According to r2SCAN+rVV10, amorphous Sb33Ag11S39Te17 (remark: a learned potential made the glass) has a static permittivity ε_s of 29.4.
At the r2SCAN+rVV10 level, amorphous SnO2–SiO2–In2O3 (68.4 mol% SnO2, 26.3 mol% SiO2, 5.3 mol% In2O3) (remark: a learned potential made the glass; this method failed its lab check; its conductivities tend to be low) shows a κ_AF(600 K) of 0.789 W/m-K.
At the r2SCAN+rVV10 level, amorphous In2O3-ZnO (molar ratio 57.5:42.5) (remark: a learned potential made the glass) shows a specific heat capacity in the harmonic approximation at 100 K of 0.180 J/g·K, a specific heat capacity in the harmonic approximation at 150 K of 0.257 J/g·K, a specific heat capacity in the harmonic approximation at 200 K of 0.314 J/g·K, a specific heat capacity in the harmonic approximation at 250 K of 0.355 J/g·K, a specific heat capacity in the harmonic approximation at 300 K of 0.384 J/g·K and a specific heat capacity in the harmonic approximation at 400 K of 0.419 J/g·K.
According to r2SCAN with HSE06's shift, amorphous ZrO2–Y2O3 (90.1 mol% ZrO2, 9.9 mol% Y2O3) (remark: a learned potential made the glass) has a calculated optical band gap (Tauc) of 5.145 eV and a refractive index at 633 nm of 2.157.
At the r2SCAN+rVV10 level, amorphous Al2O3–SnO2–In2O3 (28.1 mol% Al2O3, 51.9 mol% SnO2, 20 mol% In2O3) (remark: a learned potential made the glass; this method failed its lab check; its conductivities tend to be low) shows a κ_AF(600 K) of 0.966 W/m-K.
According to r2SCAN+rVV10, amorphous Si65H35 at 2.146 g/cm³ (remark: a learned potential made the glass) has a high-frequency relative permittivity (ε_∞) of 12.2 and a static permittivity ε_s of 14.0.
At the r2SCAN with HSE06's shift level, amorphous Ge20Sb29Te44Se7 (at.%) (remark: a learned potential made the glass) shows a refractive index at 1550 nm of 5.160.
According to r2SCAN+rVV10, amorphous HfO2–Ta2O5–Y2O3 (71 mol% HfO2, 21.9 mol% Ta2O5, 7.1 mol% Y2O3) (remark: a learned potential made the glass; this method failed its lab check; its conductivities tend to be low) has a κ_AF(100 K) of 0.401 W/m-K, a κ_AF(150 K) of 0.551 W/m-K, a κ_AF(200 K) of 0.665 W/m-K, a κ_AF(250 K) of 0.750 W/m-K, a κ_AF(400 K) of 0.889 W/m-K and a κ_AF(500 K) of 0.933 W/m-K.
At the r2SCAN with HSE06's shift level, amorphous Ge45Sb11Te15Se29 (at.%) (remark: a learned potential made the glass; this method failed a lab check: Tauc gap, between like materials) shows a calculated optical band gap (Tauc) of 0.507 eV.
According to r²SCAN, a B substitutional on Al in amorphous O60La20Al20 (averaged over sites, E_F = E_VBM, μ_B from α-rhombohedral B and μ_Al from fcc Al) (remark: the same calculation in HSE06 failed its lab check; a learned potential made the glass) has a formation energy in charge state +1 of 1.35 eV, a formation energy in charge state 0 of 1.38 eV and a formation energy in charge state -1 of 5.49 eV.
At the r2SCAN+rVV10 level, amorphous Si0.78B0.13Ca0.09O1.58N0.18 (remark: a learned potential made the glass) shows a Born effective charge averaged over B atoms of 2.07 e, a Born effective charge averaged over Ca atoms of 2.35 e, a Born effective charge averaged over N atoms of -1.93 e, a Born effective charge averaged over O atoms of -1.66 e and a Born effective charge averaged over Si atoms of 3.17 e.
According to r²SCAN, Co68Nb18Hf14 glass (at.%) (remark: a learned potential made the glass; some cells are partly ordered; this method failed its lab check) has a lattice thermal conductivity at 300 K of 0.63 W/m-K.